Task: estimate the HSE03 result for a sheet of cobaltous chloride (uniaxially strained by -1.5% along a shortest lattice vector).
Answer: electron affinity 4.08 eV

Q: What does r²SCAN give for a sheet of HfTiS2Se2 (+1% uniaxial strain along a shortest lattice vector)?
A: The electron affinity is 5.45 eV.

Task: estimate the PBEsol+D3 result for a sheet of GaS.
Answer: electron affinity 3.73 eV

Task: estimate the GGA-PBEsol result for a sheet of PbTiBr6.
Answer: electron affinity 5.24 eV

Q: What does r2SCAN+rVV10 give for a sheet of stannous selenide?
A: The electron affinity is 3.31 eV.

Task: estimate the HSEsol result for a sheet of ordered Sn0.5Si0.5F4.
Answer: electron affinity 5.86 eV

Q: What does RPBE give for a sheet of HfS2 (+2% uniaxial strain along a shortest lattice vector, other dimensions held)?
A: The electron affinity is 4.94 eV.

Task: estimate the BLYP result for a sheet of PbPSe3.
Answer: electron affinity 4.32 eV

Q: What does GGA-PBEsol give for a sheet of ordered W0.5Mo0.5S2?
A: The electron affinity is 4.01 eV.

Task: estimate the PW91 result for a sheet of hafnium(IV) telluride (+3% equibiaxial in-plane strain).
Answer: electron affinity 4.78 eV

Q: What does GGA-PBEsol give for a sheet of CdMnCl4 (in-plane uniaxial ε = +1%, ⊥ shortest lattice translation)?
A: The electron affinity is 4.39 eV.

Q: What does LDA give for a sheet of Mo3S4Se2 (remark: doubtful)?
A: The electron affinity is 4.43 eV.